First-principles data

* monoclinic InAl₃STe₅ in Cm, no. 8: rMS-RPBEl (remark: doubtful) effective mass of electrons 0.31 m_e
* tetragonal Ga₂Se₂Te in I4₁md, no. 109, (100)-plane biaxial strain: -1%: PBEsol+D3(BJ) (remark: doubtful) effective mass of electrons 0.37 m_e
* C13H11Br2N2Sb in Cm, +2% biaxial strain in the (001) plane: LDA (remark: doubtful) effective mass of electrons 4.11 m_e
* monoclinic Cs₂CaMn₂Te₄ in C2/m, no. 12, ε_biax = +2.4% in the (010) plane, all other strains zero: r²SCAN (remark: doubtful) effective mass of electrons 3.35 m_e